Computed values

| Compound | Symmetry | System | Method | Remark | Result |
|---|---|---|---|---|---|
| (100)-oriented Ge1 S1 Y1 surface | P4/nmm | 11.2 Å thick film | r²SCAN | - | nearest-neighbor distance averaged over all atoms 2.621 angstrom; vertical distance between the film's topmost and bottommost nuclei 9.919 angstrom; min. internuclear distance 2.509 angstrom |
| YTaO4 (yttrium tantalum oxide) | I41md | (110) surface plane, 12.2 Å thick film | rMS-RPBEl | - | EA 2.97 eV |
| pyrite PtP2 | - | nickel at the platinum position, substitution level 1/8 | r²SCAN | - | a 5.693 angstrom; avg. dopant–NN distance (6 neighbors) 2.324 angstrom; relative change in volume per atom -1.533 % |
| Pt9Pd2Au intermetallic | P4/mmm | nickel at the platinum position (site 3 of 4), substitution level 1/36 | PBEsol | - | ΔE_sub 0.09 eV |
| YScAg4 intermetallic | P4/mmm | (110) surface plane, 10.1 Å thick film | r²SCAN+rVV10 | - | surface energy 1.29 J m⁻² |
| UCrO4 (uranium chromium oxide) | P21/c | (001) surface plane, 8.0 Å thick film | HSE06 | doubtful | EA 2.55 eV |
| Cl3 I1 Nb1 | C2/m | selenium at the chlorine position (2-fold site), substitution level 1/18 | r²SCAN+D3(BJ) | doubtful: it includes the strain energy of another functional's geometry | ΔE_sub 1.95 eV |
| Cu2In intermetallic | Cmcm | - | HSE06 | - | density of electronic states g(E) within roughly 0.4 eV on either side of the Fermi level 0.216 states/eV per atom |